Computed values

Formula; Symmetry; Theory; zz component of the Zn electric-field-gradient tensor in its principal axis system [×10²¹ V/m²]; Zn quadrupolar asymmetry parameter η_Q; Absolute value of eQV_zz/h at the zinc nucleus [MHz]; Zn NQR frequency ν_NQR (highest line) [MHz]; zz component of the Ni electric-field-gradient tensor in its principal axis system [×10²¹ V/m²]; Ni quadrupolar asymmetry parameter η_Q
hexagonal NiZnOS; P6₃mc, no. 186; DFT (r2SCAN); -9.41; 0.06; 27.7; 8.32; -0.31; 0.76